When B2 RuTi (space group Pm-3m) is calculated with PBE+SOC, the computed band gap is 0.00 eV. As measured, it has a band gap of 0 eV (B2, a metal, no gap).

We ran PBE0@PBE on a (010) slab of Ga5P2As2Sb (space group Cm) (4.0 Å slab) and found that its computed band gap is 2.92 eV.